Calculated properties

| crystal | space group | system | measured | theory | remark | surface energy γ [J m⁻²] |
|---|---|---|---|---|---|---|
| GaAlNAs | P3m1 | (11-20) surface, 8.8 Å film | - | PET-OMat-S (machine-learned potential) | - | -0.10 |
| TaW2 | Fmmm, orthorhombic | (0 0 1) face, 20.4 Å thick | - | GGA-PBEsol | doubtful: it includes the strain energy of another functional's geometry | 3.50 |
| Ga3AsSb2 | I-4m2, tetragonal | (1 0 0) face, 4.2 Å thick | - | PET-OMAD-S (machine-learned potential) | - | 0.48 |
| alpha-copper indium diselenide | - | (1 1 0) face, 6.1 Å thick | - | GGA-PBEsol | - | 0.39 |
| CSi2 | C2/m, monoclinic | (0 1 0) face, 4.8 Å thick | - | GGA-PBE | - | 1.44 |
| WC-type niobium mononitride | - | (11-20) face, 8.8 Å thick | - | PET-MAD-S 1.6 (machine-learned potential) | - | 3.30 |
| titanium aluminide (TiAl) | P-6m2, hexagonal | (11-20) face, 7.1 Å thick | - | EAM (force field) | - | 1.26 |
| beta-gallia | - | (0 0 1) face, 22.6 Å thick | - | r²SCAN+D3(BJ) | doubtful: it includes the strain energy of another functional's geometry | 1.54 |
| AlCu | P-6m2, hexagonal | (11-20) face, 5.5 Å thick | - | LDA | doubtful: it includes the strain energy of another functional's geometry | 1.34 |
| wurtzite CdTe | P63mc | (11-20) surface, 11.7 Å film | - | PET-OMat-S+D3(BJ) (machine-learned potential) | - | 0.33 |
| FeCoSi4 | R-3m, rhombohedral | (11-20) face, 7.6 Å thick | - | PET-OMat-S (machine-learned potential) | - | 1.54 |
| Ta2O5 | Pmmn | (010) surface, 19.7 Å film | - | PET-MAD-S 1.6 (machine-learned potential) | - | 0.79 |
| LiYAlSi2 | Imm2, orthorhombic | (1 0 0) face, 6.0 Å thick | - | PET-OMat-S (machine-learned potential) | - | 0.98 |
| CrB-type calcium monosilicide | - | (0 0 1) face, 9.7 Å thick | - | WC | doubtful: it includes the strain energy of another functional's geometry | 0.90 |
| TiPt8 | I4/mmm | (001) surface, 5.9 Å film | - | MEAM (force field) | - | 2.52 |
| ordered Mg0.6Zn0.4O | I4/mmm, tetragonal | (1 1 0) face, 8.5 Å thick | - | rigid-ion Morse (force field) | - | 1.06 |
| B2 ruthenium aluminide | Pm-3m, cubic | (1 1 0) face, 10.5 Å thick | - | AM05 | - | 2.65 |
| hcp Cd | P63/mmc | (0001) surface, 10.6 Å film | Cd (phase not stated): mean surface energy 0.675 J/m² (563 to 573 K) | GGA-PBE | - | 0.24 |
| B2NP | R3m, rhombohedral | (11-20) face, 7.3 Å thick | - | GGA-PBE | - | 0.48 |
| Ni3In2Sb2 | C2/m, monoclinic | (0 0 1) face, 9.9 Å thick | - | GGA-PBEsol | - | 0.79 |
| Zr3Ga2 | P4/mbm, tetragonal | (1 0 0) face, 10.9 Å thick | - | LDA | doubtful: it includes the strain energy of another functional's geometry | 2.32 |
| MnZnTe2 | Pnnm, orthorhombic | (0 0 1) face, 6.3 Å thick | - | GGA-PBE | doubtful: it includes the strain energy of another functional's geometry | 0.40 |
| Al6P2As3Sb | Cm, monoclinic | (0 1 0) face, 6.1 Å thick | - | GGA-PBEsol | doubtful: it includes the strain energy of another functional's geometry | 0.79 |
| aluminum arsenide (AlAs) | Pa-3, cubic | (0 0 1) face, 3.5 Å thick | - | r²SCAN | - | 0.44 |
| alpha-LiSiNO | - | (1 0 0) face, 7.8 Å thick | - | GGA-PBEsol | - | 1.66 |
| CdHg2Se3 | P3m1 | (11-20) surface, 8.7 Å film | - | GGA-PBE | doubtful: it includes the strain energy of another functional's geometry | 0.16 |
| 6H-ZnS | P63mc | (10-10) surface, 4.4 Å film | - | LDA | doubtful: it includes the strain energy of another functional's geometry | 1.07 |
| ordered Hf0.25Ti0.75N | C2/m, monoclinic | (0 1 0) face, 4.6 Å thick | - | GGA-PBE | - | 2.80 |
| Fe2PtNi | C2/m, monoclinic | (0 1 0) face, 4.0 Å thick | - | PET-OMat-S (machine-learned potential) | - | 2.12 |
| hafnium germanate (HfGeO4) | Cmmm, orthorhombic | (1 0 0) face, 13.1 Å thick | - | GGA-PBEsol | - | 0.97 |
| Al3As2Bi | I-4m2, tetragonal | (1 0 0) face, 10.4 Å thick | - | GGA-PBEsol | - | 0.62 |
| V2MnFe | P4/mmm, tetragonal | (1 1 0) face, 4.0 Å thick | - | GGA-PBE | doubtful: it includes the strain energy of another functional's geometry | 2.65 |